Simulation summary

transition-state theory on rev-vdW-DF2//r2SCAN+rVV10 (no better than guessing on published processes) gives the initial uptake of bis(ethylcyclopentadienyl)ruthenium after the inhibitor butanal (100 Pa; a layer with a one-molecule gap in each cell wherever it stays) on bare Ru(0001) compared with β-Si₃N₄(0001) terminated by 6.0 OH and 6.0 NH groups per nm² (partial pressure of the precursor: 10 Pa) (remark: this method missed its lab check on sticking probabilities; first steps on ideal surfaces, not a film's selectivity; the slab has a lower form; this approach missed its lab check on selectivity; uptake on Ru(0001) may be too high) a log10 of the uptake rate on Ru(0001) over that on hydroxylated Si₃N₄ at 150 °C of 22.0, a log10 of the uptake rate on Ru(0001) over that on hydroxylated Si₃N₄ at 250 °C of 17.1 and a log10 of the uptake rate on Ru(0001) over that on hydroxylated Si₃N₄ at 350 °C of 13.4.